Calculated properties

[r2SCAN+rVV10] substrate-free ZrO₂ film with a thickness of 6 cation layers, cut parallel to the (010) plane of the polar Pca21 crystal, polar axis ∥ c, biaxial strain ε = +1.5%, uncapped (remark: not checked against measurements; it may have no barrier to the lower form; only metastable): mean interplanar spacing of cation planes 1 and 2 over both film surfaces, indexed from each surface inwards = 2.233 Å, mean interplanar spacing of cation planes 2 and 3 over both film surfaces, indexed from each surface inwards = 2.689 Å, mean interplanar spacing of cation planes 3 and 4 over both film surfaces, indexed from each surface inwards = 2.304 Å
[r2SCAN+rVV10] substrate-free HfO₂ film with a thickness of 3 cation layers, cut parallel to the (111) plane of the polar Pca21 crystal, c as the polar axis, unpassivated (remark: not checked against measurements): interlayer separation Δz between cation planes 1 and 2 (plane 1 at the positive polar surface) = 2.935 Å, interlayer separation Δz between cation planes 2 and 3 (plane 1 at the positive polar surface) = 2.941 Å
[r2SCAN+rVV10] free-standing brookite TiO₂(100) slab with 6 cation layers, indices based on a 9.2 × 5.4 × 5.1 Å unit cell, Cl substituted for 1 O per 28 Å² on each face, 2 Cl per O removed (remark: not checked against measurements): mean interplanar spacing of cation planes 1 and 2 over both film surfaces, indexed from each surface inwards = 2.333 Å, mean interplanar spacing of cation planes 2 and 3 over both film surfaces, indexed from each surface inwards = 2.222 Å, mean interplanar spacing of cation planes 3 and 4 over both film surfaces, indexed from each surface inwards = 2.358 Å
[r2SCAN+rVV10] a free-standing (111) film of 5 cation layers cut from polar orthorhombic (Pca21) Hf0.5Zr0.5O2, polar axis c, Hf and Zr in alternate planes, with 1 H2O taken up on each face per 45 Å² cell (remark: not checked against measurements): interlayer separation Δz between cation planes 1 and 2 (plane 1 at the positive polar surface) = 2.909 Å, interlayer separation Δz between cation planes 2 and 3 (plane 1 at the positive polar surface) = 2.973 Å, interlayer separation Δz between cation planes 3 and 4 (plane 1 at the positive polar surface) = 2.975 Å, interlayer separation Δz between cation planes 4 and 5 (plane 1 at the positive polar surface) = 2.962 Å
[r2SCAN+rVV10] (110)-cut slab of B1-AlN (Fm-3m) with 10 cationic layers and vacuum on both sides, clean surface (remark: not checked against measurements): mean interplanar spacing of cation planes 1 and 2 over both film surfaces, indexed from each surface inwards = 1.202 Å, mean interplanar spacing of cation planes 2 and 3 over both film surfaces, indexed from each surface inwards = 1.553 Å, mean interplanar spacing of cation planes 3 and 4 over both film surfaces, indexed from each surface inwards = 1.372 Å, mean interplanar spacing of cation planes 4 and 5 over both film surfaces, indexed from each surface inwards = 1.453 Å, mean interplanar spacing of cation planes 5 and 6 over both film surfaces, indexed from each surface inwards = 1.404 Å
[r2SCAN+rVV10] free-standing (0001) film of 4 cation layers cut from hexagonal (P-3m1) La2O3, Miller indices referred to a 3.9 × 3.9 × 6.1 Å cell, clean surface (remark: not checked against measurements): mean interplanar spacing of cation planes 1 and 2 over both film surfaces, indexed from each surface inwards = 2.988 Å, mean interplanar spacing of cation planes 2 and 3 over both film surfaces, indexed from each surface inwards = 3.099 Å
[r2SCAN+rVV10] free-standing (110) film of 11 cation layers cut from zinc blende (F-43m) ZnO, Miller indices referred to a 4.5 × 4.5 × 4.5 Å cell, clean surface (remark: not checked against measurements): mean interplanar spacing of cation planes 1 and 2 over both film surfaces, indexed from each surface inwards = 1.325 Å, mean interplanar spacing of cation planes 2 and 3 over both film surfaces, indexed from each surface inwards = 1.679 Å, mean interplanar spacing of cation planes 3 and 4 over both film surfaces, indexed from each surface inwards = 1.575 Å, mean interplanar spacing of cation planes 4 and 5 over both film surfaces, indexed from each surface inwards = 1.619 Å, mean interplanar spacing of cation planes 5 and 6 over both film surfaces, indexed from each surface inwards = 1.602 Å